Computed values

1. Ag2 Ge1 Mg1 Te4 (100) surface [I-42m, no. 121], film thickness 15.8 Å: WC (remark: doubtful: it includes the strain energy of another functional's geometry) surface energy 0.52 J/m²
2. Al1 C1 N1 Nb1 [P3m1, no. 156], Mo<sub>Nb</sub> defect (next to 1 C and 4 N), 1/12 substitution: optPBE-vdW (remark: doubtful: it includes the strain energy of another functional's geometry) substitution energy 1.25 eV
3. Li3VF6 [C2/c], neutral Li vacancy (site 5 of 5), 60-atom cell: HISS computed gap between filled and empty levels 0.545 eV, net spin moment of the cell 11 μB, largest spin moment on one atom 1.647 μB
4. CaNi4Sn6 [I-42m]: MACE-MPA-0 (machine-learned potential) shear modulus (Hill average) 33.56 GPa, Young's modulus (Hill average) 88.31 GPa, elastic constant C11 131.9 GPa, elastic constant C12 49.78 GPa, elastic constant C13 53.24 GPa, elastic constant C33 143.5 GPa